Crystal  Symmetry  System  Functional  Remark  Result
hexagonal Ir11Ni  #187  -1.2% [1-100] uniaxial strain  LDA  -  density of states within about 0.4 eV of the Fermi energy 1.285 states/eV per atom
trigonal NbWMo2S8  #156  +2.25% equibiaxial strain in (0001)  LDA  doubtful: the average over energy may be far from the value at the Fermi level itself, and can even change the other way  density of states within about 0.4 eV of the Fermi energy 0.195 states/eV per atom
Sn2Se3Te  P-3m1  on the lattice of Pt2Se3Te  PBE+D3(BJ)  doubtful  density of states within about 0.4 eV of the Fermi energy 0.335 states/eV per atom
monoclinic W2MoReTe8  #6  -  LDA  -  density of states within about 0.4 eV of the Fermi energy 0.393 states/eV per atom
hexagonal VPt6Si6  #191  pressurized to 10 GPa  PBEsol  -  density of states within about 0.4 eV of the Fermi energy 0.457 states/eV per atom; spin polarisation in the vicinity of the Fermi level 13.09 %; maximum local spin moment 1.877 μB
WCu9Al2  P-3m1  at 2.5 GPa  PBE  -  density of states within about 0.4 eV of the Fermi energy 0.323 states/eV per atom
hexagonal TaFeGe  #189  non-spin-polarized  r²SCAN+rVV10  -  density of states within about 0.4 eV of the Fermi energy 0.680 states/eV per atom; E − E_FM (reference started ferromagnetic) 320.6 meV per Fe atom
monoclinic Hf2NbTi3C6  #12  -  r2SCAN  -  density of states within about 0.4 eV of the Fermi energy 0.184 states/eV per atom
orthorhombic Ti2VMoSi8  #21  shear strain of +4.5% between the [100] and [001] directions  r2SCAN  -  density of states within about 0.4 eV of the Fermi energy 0.346 states/eV per atom
tetragonal La4310  -  -  revPBE  -  density of states within about 0.4 eV of the Fermi energy 0.235 states/eV per atom; spin polarisation in the vicinity of the Fermi level -14.38 %
hexagonal LaFe3Si2  #191  +1.2% equibiaxial strain in (0001)  PBE  -  density of states within about 0.4 eV of the Fermi energy 0.974 states/eV per atom; maximum local spin moment 1.584 μB; direction-averaged in-plane stress σ_ip (positive for tension) 2.401 GPa
cubic MnFeCr4S8  #216  -  r2SCAN  not the ground state  density of states within about 0.4 eV of the Fermi energy 0.238 states/eV per atom; spin polarisation in the vicinity of the Fermi level -66.87 %; maximum local spin moment 4.149 μB
trigonal V2CN  #164  non-spin-polarized  PBE  -  density of states within about 0.4 eV of the Fermi energy 0.736 states/eV per atom
orthorhombic Ta2Mo2Ge3Si5  #38  -  LDA (VWN)  -  density of states within about 0.4 eV of the Fermi energy 0.286 states/eV per atom
hexagonal Nb4CoS8  #194  -  PBEsol  -  density of states within about 0.4 eV of the Fermi energy 0.448 states/eV per atom
MgZn2-type W2Ni3Si  -  -1.5% [0001] uniaxial strain  PBEsol  -  density of states within about 0.4 eV of the Fermi energy 0.955 states/eV per atom